Calculated properties

compound; space group; functional; result
AgInTeS4; Imma, No. 74; r2SCAN meta-GGA; "EFG tensor eigenvalue Vzz for Te -2.75 ×10²¹ V/m²; (Vxx − Vyy)/Vzz at the Te site 0.40"
V3C2P; P63/mmc, No. 194; r2SCAN meta-GGA; "EFG tensor eigenvalue Vzz for C 0.49 ×10²¹ V/m²; (Vxx − Vyy)/Vzz at the C site 0.00; EFG tensor eigenvalue Vzz for P -3.98 ×10²¹ V/m²; (Vxx − Vyy)/Vzz at the P site 0.00"
BaUPO2; Cmcm, No. 63; r2SCAN meta-GGA; "EFG tensor eigenvalue Vzz for O 0.29 ×10²¹ V/m²; (Vxx − Vyy)/Vzz at the O site 0.92; unsigned quadrupole coupling constant (QCC) of O 0.179 MHz; highest ν_NQR(O) 0.048 MHz"
Zr2Ir2Ga; Immm, No. 71; r2SCAN meta-GGA; "EFG tensor eigenvalue Vzz for Zr -3.66 ×10²¹ V/m²; (Vxx − Vyy)/Vzz at the Zr site 0.14; unsigned quadrupole coupling constant (QCC) of Zr 15.6 MHz; highest ν_NQR(Zr) 4.65 MHz; EFG tensor eigenvalue Vzz for Ga 13.7 ×10²¹ V/m²; (Vxx − Vyy)/Vzz at the Ga site 0.70"
Fe2Pt3Cu; P4/mmm, No. 123; r2SCAN meta-GGA; "EFG tensor eigenvalue Vzz for Fe 1.91 ×10²¹ V/m²; (Vxx − Vyy)/Vzz at the Fe site 0.00; EFG tensor eigenvalue Vzz for Cu -0.43 ×10²¹ V/m²; (Vxx − Vyy)/Vzz at the Cu site 0.00; unsigned quadrupole coupling constant (QCC) of Cu 2.27 MHz; highest ν_NQR(Cu) 1.13 MHz"
AcRuPN; P4/nmm, No. 129; r2SCAN meta-GGA; "EFG tensor eigenvalue Vzz for P 2.56 ×10²¹ V/m²; (Vxx − Vyy)/Vzz at the P site 0.00; EFG tensor eigenvalue Vzz for N 1.90 ×10²¹ V/m²; (Vxx − Vyy)/Vzz at the N site 0.00; unsigned quadrupole coupling constant (QCC) of N 0.938 MHz; highest ν_NQR(N) 0.703 MHz"
NaAgCu2Cl4; I-42m, No. 121; r2SCAN meta-GGA; "EFG tensor eigenvalue Vzz for Cu 1.24 ×10²¹ V/m²; (Vxx − Vyy)/Vzz at the Cu site 0.00; unsigned quadrupole coupling constant (QCC) of Cu 6.62 MHz; highest ν_NQR(Cu) 3.31 MHz; EFG tensor eigenvalue Vzz for Cl -6.88 ×10²¹ V/m²; (Vxx − Vyy)/Vzz at the Cl site 0.31"
Rb3GdF6; C2, No. 5; r2SCAN meta-GGA; "EFG tensor eigenvalue Vzz for Gd -3.80 ×10²¹ V/m²; (Vxx − Vyy)/Vzz at the Gd site 0.30; unsigned quadrupole coupling constant (QCC) of Gd 117 MHz; highest ν_NQR(Gd) 59.2 MHz"